Calculated properties

r2SCAN meta-GGA run on vacant O site near the interface of orthorhombic-phase HfO₂(100) on amorphous Al₂O₃, 0.7 Å into the amorphous Al2O3 from interface 1, total charge 0, reaction: the O vacancy + H2 → 2 H on its cations (remark: one path at one site in one model; may include a change elsewhere in the stack; not checked against measurements) finished: energy change from the isolated neutral site and gaseous H₂ to the final state = -1.20 eV
r2SCAN meta-GGA run on cubic wolfram (Pm3̄n, #223), C–vacancy complex, C in V_W at the preferred W site, CN = 6 W, vacancy cost included, C supplied by CH₄ with H₂ given off (remark: not checked against measurements) finished: solution energy E_sol excluding zero-point energy = 5.24 eV, solution energy E_sol including zero-point energy = 4.65 eV
rev-vdW-DF2 run on Ta(NH)Cl* + CH₃* formation from Ta(CH₃)(NH)Cl* on the (101̄1) plane of ε-TaN with a terminating N layer (remark: this method missed its lab check) finished: barrier height from the adsorbed reactant to the transition state = 0.89 eV
r2SCAN molecular dynamics run on hexagonal gallium mononitride (P6₃mc, #186), N recoil, WZ, PKA coordinated by 4 Ga, 192 atoms, 0 K, [-0.37 1 -0.63 0.32] recoil, 20° to a PKA→bonded neighbor vector, impact parameter b = 0.7 Å for Ga 1.8 Å downrange finished: peak displacement of the struck atom (11.9 eV recoil) = 1.32 angstrom, peak displacement of the struck atom (14.3 eV recoil) = 1.27 angstrom, peak displacement of the struck atom (17.2 eV recoil) = 1.71 angstrom, peak displacement of the struck atom (20.6 eV recoil) = 2.47 angstrom, peak displacement of the struck atom (24.8 eV recoil) = 3.01 angstrom, peak displacement of the struck atom (27.1 eV recoil) = 3.26 angstrom
RPBE on r2SCAN geometries run on cubic ruthenium monosilicide (Pm3̄m, #221), Si-site Os, rich limits from the elemental reference phases or the onset of spontaneous vacancy formation, neglecting secondary compound phases (remark: not checked against measurements; may not be converged with the cell's size) finished: defect formation energy of dissolved Os, Ru-rich chemical potentials, bulk Os reference = 3.39 eV, defect formation energy of dissolved Os, Si-rich chemical potentials, bulk Os reference = 3.86 eV
ωB97M-V//ωB97X-D3(BJ) run on gas-phase dissociative ionization e⁻ + GaMe2(iPr-amd) → GaMe2 + iPr-amd⁺ (rearranged) + 2 e⁻, iPr-amd: N,N'-diisopropylacetamidinato (remark: not checked against measurements) finished: thermochemical onset at 0 K = 9.79 eV
r2SCAN+rVV10 run on Si(100)-(2×1) surface made up of H–Si–Si–NH₂ dimers with all NH₂ groups on one side of the row, band of the symmetric N-H stretch of NH2 bonded to Hf and Si (one mode per cell) at the reacting site after the step N-H* + Hf(NEtMe)4 → N-Hf(NEtMe)3* + HNEtMe, 1.2 nm² surface cell (remark: not checked against measurements; the product may have lower forms) finished: infrared band strength per cell for out-of-plane polarisation = 0.6 km/mol
HSE06 on r2SCAN geometries run on amorphous 5:1:3 indium-gallium-zinc oxide, O atom (bonded to 2 In and 2 Zn; 3.63 Å from the defect) at an O vacancy holding one H (charge -1; as H on metal; the missing O was bonded to 1 In, 1 Ga and 1 Zn; nearest metals Zn at 1.5 Å, In at 2.1 Å, Ga at 2.5 Å, Zn at 3.3 Å and Zn at 3.4 Å) (remark: such values missed their lab check; a learned potential made the glass; it may ionize in a larger cell; metals trap two of the electrons, and in HSE06 such forms are almost never as stable as charge +1) finished: ¹⁷O quadrupole coupling constant (C_Q) = 4.17 MHz
r2SCAN meta-GGA run on amorphous In-Ga oxide (In:Ga = 3:1), In atom (bonded to 6 O at 2.10 to 2.33 Å), defect-free, quenched sample 7 (remark: such values missed their lab check, which had only other elements; a learned potential made the glass) finished: ¹¹⁵In C_Q = 234 MHz, quadrupolar asymmetry = 0.33
HSE06 ΔSCF on r2SCAN geometries run on zinc-blende CdTe (F-43m), Ge on Cd's site, charge +2, atom: Te with 1 Ge at 2.66 Å and 3 Cd at 2.98 Å, 2.7 Å from the defect (remark: such values missed their lab check, which had only other elements) finished: Te 3d core-level binding energy shift from the defect-free crystal = 1.14 eV
HSE06 ΔSCF on r2SCAN geometries run on amorphous In-Ga-Zn oxide (In:Ga:Zn = 3:2:1), Zn atom (neighbours O at 1.95, 1.96 and 1.97 Å; H at 1.85 Å; nearest metal Zn at 3.09 Å; 1.85 Å from the defect) at an O vacancy holding one H (charge +1; as H on metal; the missing O was bonded to 1 In, 1 Ga and 2 Zn; nearest metals In at 2.0 Å, Zn at 2.1 Å, Zn at 2.3 Å, Ga at 2.5 Å and In at 3.6 Å) (remark: not checked against measurements; a learned potential made the glass; includes a lasting rearrangement of the glass; without the cell's charged background, about 0.2 eV higher per unit of positive charge) finished: EB(Zn 2p) − ⟨EB(Zn 2p, defect-free film)⟩ = 0.40 eV
harmonic transition-state theory on optB88-vdW//rev-vdW-DF2 run on dissociation of adsorbed SiClI₂ into SiI₂* and Cl* on Si-terminated Mo₅Si₃(110) (remark: the same calculation in rev-vdW-DF2 missed its lab check on barriers) finished: log10 of the forward rate constant in s⁻¹ at 200 °C = 7.3, log10 of the forward rate constant in s⁻¹ at 300 °C = 8.2, log10 of the forward rate constant in s⁻¹ at 400 °C = 8.9, log10 of the backward rate constant in site⁻¹ s⁻¹ at 300 °C and unit coverages = 1.6
r2SCAN on HSE06 geometries run on α-aluminum(III) oxide (R3̄c, #167), Al-site Mg next to O-site Cl, charge +1, spin 1/2, about C1 symmetry, nucleus: Al with 6 O at 1.86 to 1.96 Å, 1.96 Å from the atom with the most spin (remark: this charge is never the stable one) finished: ²⁷Al quadrupolar coupling constant = 3.38 MHz, net unpaired spin inside the atomic Voronoi polyhedron = -0.005 electrons
rev-vdW-DF2 run on hydroxylated bixbyite-phase In₂O₃(111) with 3.4 × 10¹⁴ bridging OH per cm², band of the O-H stretch of hydrogen-bonded OH bonded to three In (one mode per cell) at the reacting site after the step O-H* + HfCl4 → O-HfCl3* + HCl, 1.8 nm² surface cell (remark: not checked against measurements; noisy force constants; the product may have lower forms) finished: infrared band strength per cell for out-of-plane polarisation = 160 km/mol
HSE06 hybrid DFT run on (La, V)-codoped t-ZrO₂ (P42/nmc) with dopants on 9.38% and 9.38% of cation sites, respectively, fully relaxed Zr₂₆La₃V₃O₆₄ supercell, one special quasi-random structure (remark: not checked against measurements; the tetragonal cell is distorted, and is tetragonal only on average) finished: shortest lattice parameter of the pseudocubic cell = 5.138 angstrom, intermediate-length cell edge in the pseudocubic setting = 5.163 angstrom, longest edge of the pseudocubic cell = 5.242 angstrom
harmonic transition-state theory on r2SCAN+rVV10//rev-vdW-DF2 run on Mo(NH₂)(PF₃)₃* → Mo(PF₃)₃* + NH₂* on the Mo/N-terminated β-Mo₂N(001) surface (remark: the same calculation in rev-vdW-DF2 missed its lab check on barriers) finished: log10 of the forward rate constant in s⁻¹ at 200 °C = 2.6, log10 of the forward rate constant in s⁻¹ at 300 °C = 4.5, log10 of the forward rate constant in s⁻¹ at 400 °C = 5.8, log10 of the backward rate constant in site⁻¹ s⁻¹ at 300 °C and unit coverages = 9.5